Simulation summary

Compound & Symmetry & Case & Theory & Remark & Result \\
\hline
ZnCdGeSe$_{4}$ & I$\bar{4}$ & - & TPSS & doubtful & directional harmonic mean hole mass ⟨1/m$_{h}$*⟩⁻¹ 0.323 m_0 \\
C$_{8}$H$_{6}$Te$_{2}$ & P2$_{1}$/c & - & rVV10 & - & directional harmonic mean hole mass ⟨1/m$_{h}$*⟩⁻¹ 1.052 m_0 \\
C$_{6}$H$_{14}$N$_{4}$O$_{6}$ & P2$_{1}$/c & +4.5% equibiaxial strain in (100) & r2SCAN+D3(BJ) & doubtful & directional harmonic mean hole mass ⟨1/m$_{h}$*⟩⁻¹ 5.362 m_0 \\
Pb$_{2}$KRbP$_{2}$ & P3m1 & - & GGA-PBEsol & - & directional harmonic mean hole mass ⟨1/m$_{h}$*⟩⁻¹ 0.466 m_0; VRH shear modulus G 14.65 GPa; Hill Young's modulus E$_{H}$ 36.64 GPa; second-order elastic constant C$_{11}$ 51.08 GPa; second-order elastic constant C$_{12}$ 16.57 GPa \\
ThRhP & F-43m & - & TASK & - & directional harmonic mean hole mass ⟨1/m$_{h}$*⟩⁻¹ 0.240 m_0 \\
Zn$_{2}$Mg$_{2}$S$_{3}$Se & R3m & - & LDA & - & directional harmonic mean hole mass ⟨1/m$_{h}$*⟩⁻¹ 0.559 m_0 \\
CdAgPS$_{4}$ & I$\bar{4}$ & - & LDA & - & directional harmonic mean hole mass ⟨1/m$_{h}$*⟩⁻¹ 0.745 m_0; VRH shear modulus G 13.39 GPa; Hill Young's modulus E$_{H}$ 36.32 GPa; second-order elastic constant C$_{11}$ 54.40 GPa; second-order elastic constant C$_{12}$ 27.77 GPa \\
Ba2CuAg3O4 & C2/m & - & GGA-PBEsol & - & directional harmonic mean hole mass ⟨1/m$_{h}$*⟩⁻¹ 0.704 m_0 \\
PbMn2Cl6 & P-31m & -2% uniaxial strain along [0001] & GGA-PBEsol & doubtful & directional harmonic mean hole mass ⟨1/m$_{h}$*⟩⁻¹ 1.189 m_0 \\
TlRhNbLi & F$\bar{4}$3m & - & r²SCAN & - & directional harmonic mean hole mass ⟨1/m$_{h}$*⟩⁻¹ 0.333 m_0; VRH shear modulus G 54.44 GPa; Hill Young's modulus E$_{H}$ 145.3 GPa; second-order elastic constant C$_{11}$ 191.7 GPa; second-order elastic constant C$_{12}$ 123.9 GPa \\
layered LiCrO2 & R-3m & - & WC & not the ground state; doubtful & directional harmonic mean hole mass ⟨1/m$_{h}$*⟩⁻¹ 3.596 m_0 \\
WSSe & P3m1 & -0.75% biaxial strain in the (0001) plane & GFN1-xTB (tight binding) & doubtful: it relaxed to a cell whose proportions differ from the given one's by over 8% & directional harmonic mean hole mass ⟨1/m$_{h}$*⟩⁻¹ 1.279 m_0; strain energy 1.385 meV per atom; mean in-plane stress (negative in compression) -1.702 GPa \\